With r2SCAN+rVV10 with HSE06 band edges, we obtain for the ML SnS$_2$/Zn (0001) interface (remark: this method failed a lab check: a barrier's change between two contacts, against spectra) a Schottky barrier height for electrons of 0.139 eV and a Schottky barrier height for holes of 2.32 eV.
With r2SCAN+rVV10 with HSE06 band edges, we obtain for P63/mmc Sr(10-10) on Pnma Sr3SiO(010) (remark: this method failed a lab check: a barrier's change between two metals on one substrate) a Schottky barrier height for electrons of 0.411 eV and a Schottky barrier height for holes of 0.272 eV.
Calculations on the NiB (010) (Cmcm)/Ba$_5$Nb$_4$O$_{15}$ (0001) (P$\bar{3}$m1) interface with r2SCAN+rVV10 with HSE06 band edges (remark: this method failed a lab check: a barrier's change between two metals on one substrate) yield a Schottky barrier height for electrons of 1.97 eV and a Schottky barrier height for holes of 2.13 eV.
With r2SCAN+rVV10 with HSE06 band edges, we obtain for the Al (111) (Fm$\bar{3}$m)/GeF$_2$ (101) (P2$_1$2$_1$2$_1$) interface (remark: this method failed a lab check: a barrier's change between two metals on one substrate) a Schottky barrier height for electrons of 2.69 eV and a Schottky barrier height for holes of 2.45 eV.
With r2SCAN with HSE06 band edges, we obtain for a Nb/CdS (000$\bar{1}$) stack (remark: this method failed a lab check: a barrier's change between two contacts on one III–V crystal; this method failed a lab check: a barrier's change between two nitrides or other such compounds on Si or Ge) a Schottky barrier height for electrons of 0.216 eV and a Schottky barrier height for holes of 1.95 eV.
With r2SCAN+rVV10 with HSE06 band edges, we obtain for the Cu (111)–Y$_2$O$_3$ (110) interface a Schottky barrier height for electrons of 2.52 eV.
Calculations on In(101) on Al2O3(11−20) (corundum structure) with r2SCAN+rVV10 with HSE06 band edges yield a Schottky barrier height for electrons of 2.93 eV.
With r2SCAN+rVV10 with HSE06 band edges, we obtain for the AlB$_2$ (0001) (P6/mmm)/SiGe (110) (F$\bar{4}$3m) interface (remark: this method failed a lab check: a barrier's change between two metals on one substrate) a Schottky barrier height for electrons of 0.628 eV and a Schottky barrier height for holes of 0.380 eV.
Calculations on the Tm (0001) (P6$_3$/mmc)/KSmS$_2$ (0001) (R$\bar{3}$m) interface with r2SCAN+rVV10 with HSE06 band edges (remark: this method failed a lab check: a barrier's change between two metals on one substrate; 4f levels left out) yield a Schottky barrier height for electrons of 2.73 eV and a Schottky barrier height for holes of 0.365 eV.
With r2SCAN+rVV10 with HSE06 band edges, we obtain for the LaPd$_3$ (100) (Pm$\bar{3}$m)/SrCaGe (001) (Pnma) interface, lattice match 3 (remark: this method failed a lab check: a barrier's change between two metals on one substrate) a Schottky barrier height for electrons of 0.657 eV and a Schottky barrier height for holes of 0.199 eV.
With r2SCAN+rVV10 with HSE06 band edges, we obtain for Fm-3m TiC(100) on Pn-3m SiC2N4(100) (remark: this method failed a lab check: a barrier's change between two metals on one substrate) a Schottky barrier height for electrons of 3.62 eV and a Schottky barrier height for holes of 1.95 eV.
Calculations on Cmcm Hf3AlN(001) on Cmcm Ta3N5(001) with r2SCAN+rVV10 with HSE06 band edges (remark: this method failed a lab check: a barrier's change between two metals on one substrate) yield a Schottky barrier height for electrons of -0.0399 eV and a Schottky barrier height for holes of 2.28 eV.